Calculated properties

BiTa3O9 [Pnma] by r²SCAN → theoretical density 9.42 g/cm³, energy relative to competing phases 17 meV/atom, cohesive energy of the solid 6.75 eV/atom
Hf16Ta4TlC16Sb8 [C2/m] by r2SCAN+rVV10 → theoretical density 10.71 g/cm³, energy relative to competing phases 36 meV/atom, cohesive energy of the solid 7.26 eV/atom, total density of states (TDOS) at EF 0.23 per eV per atom
Mg26SiTe27 [R3m] by r²SCAN → theoretical density 3.75 g/cm³, energy relative to competing phases 36 meV/atom, cohesive energy of the solid 3.04 eV/atom
gamma-TiAl [P4/mmm] by r²SCAN → theoretical density 3.86 g/cm³, energy relative to competing phases -22 meV/atom, cohesive energy of the solid 4.58 eV/atom, total density of states (TDOS) at EF 0.76 per eV per atom; vs experimental value: TiAl (L1_0, P4/mmm): cohesive energy = 4.51 eV per atom; TiAl (γ, P4/mmm): density = 3.83 g/cm³
ThZrO4 [C2/c] by r²SCAN → theoretical density 7.86 g/cm³, energy relative to competing phases 46 meV/atom, cohesive energy of the solid 7.75 eV/atom
Mg3Si4O10Cl2 [C2/m] by r2SCAN+U+rVV10 → theoretical density 3.01 g/cm³
Li2Ca6YMg2Co4MnSi8O32 [P1] by r²SCAN → theoretical density 3.54 g/cm³, cohesive energy of the solid 5.94 eV/atom
V2O [P21/c], no spin by r²SCAN → theoretical density 6.23 g/cm³, cohesive energy of the solid 5.45 eV/atom, total density of states (TDOS) at EF 0.531 per eV per atom
CaMo3F20 [P-1] by r2SCAN+U+rVV10 → theoretical density 3.55 g/cm³, energy relative to competing phases 37 meV/atom
disilicon dinitride oxide [Ima2] by r²SCAN → theoretical density 2.88 g/cm³, energy relative to competing phases 8 meV/atom, cohesive energy of the solid 6.17 eV/atom; vs experimental value: Si2ON2 (sinoite, Cmc21): density = 2.84 g/cm³ (calculated from X-ray cell)
Ga2Al7As9 [P3m1] by r2SCAN+rVV10 → theoretical density 4.08 g/cm³, energy relative to competing phases 0 meV/atom, cohesive energy of the solid 3.89 eV/atom
SrCa2SnTe4 [R-3m] by r2SCAN+rVV10 → theoretical density 4.97 g/cm³, energy relative to competing phases 20 meV/atom, cohesive energy of the solid 4.01 eV/atom